{"compound": "O6 Pt2 Sn1(001) slab", "space_group": "C2/m", "method": "DFT-r2SCAN", "remark": "may be polar", "surface energy [J/m2]": 0.5}